Simulation summary

crystal; functional; remark; Allen-Feldman thermal conductivity at 300 K [W/(m K)]; thermal diffusivity at 300 K [mm²/s]
Si0.95Mg0.05OxNy glass (N/(N+O) = 0.13); r2SCAN+rVV10; "a learned potential made the glass; the cells have voids; this method failed its lab check; its conductivities tend to be low"; 0.975; 0.546
amorphous Zn35Si30W20Sn15 oxide; r2SCAN+rVV10; "a learned potential made the glass; this method failed its lab check; its conductivities tend to be low"; 0.539; 0.258
Si0.57Al0.43OxNy glass (N/(N+O) = 0.1); r2SCAN+rVV10; "a learned potential made the glass; this method failed its lab check; its conductivities tend to be low"; 1.08; 0.531
C-Si glass (10 at.% Si, balance C, ρ = 3.299 g/cm³); r2SCAN+rVV10; "a learned potential made the glass; the glass is under strong stress; this method failed its lab check; its conductivities tend to be low"; 1.73; 0.813
Nb0.35Al0.07Te0.58O2.14 glass; r2SCAN+rVV10; "a learned potential made the glass; this method failed its lab check; its conductivities tend to be low"; 0.589; 0.285
Sb55Se38Sn7 glass; r2SCAN+rVV10; "a learned potential made the glass; this method failed its lab check; its conductivities tend to be low"; 0.184; 0.139
As17Ge23Se60 glass; r2SCAN+rVV10; "a learned potential made the glass; this method failed its lab check; its conductivities tend to be low"; 0.149; 0.115
amorphous Zn78Si22 oxide; r2SCAN+rVV10; "a learned potential made the glass; this method failed its lab check; its conductivities tend to be low"; 0.687; 0.272
B–N–H glass (64 at.% B, 29 at.% N and 7 at.% H, ρ = 3.092 g/cm³); r2SCAN+rVV10; "a learned potential made the glass; the glass is under strong stress; this method failed its lab check; its conductivities tend to be low"; 2.24; 0.863
amorphous Sn70Mg30 oxide; r2SCAN+rVV10; "a learned potential made the glass; this method failed its lab check; its conductivities tend to be low"; 0.857; 0.341
Se26Si47Te27 glass; r2SCAN+rVV10; "a learned potential made the glass; this method failed its lab check; its conductivities tend to be low"; 0.155; 0.128
S79Sb21 glass; r2SCAN+rVV10; "a learned potential made the glass; this method failed its lab check; its conductivities tend to be low"; 0.162; 0.118